According to PET-OMat-S (machine-learned potential), Al<sub>3</sub>Cu<sub>2</sub>AgZrSc<sub>2</sub> (space group Amm2, orthorhombic) has a bulk modulus K of 97 GPa.